First-principles data

Fe₅W₃ [P4/mmm, #123]
functional: PBEsol+SOC
electronic DOS in a window of about ±0.2 eV centered on the Fermi energy: 0.793 states/eV per atom
maximum site-projected spin moment: 2.075 μ_B
max. abs. orbital moment on a single atom: 0.103 μ_B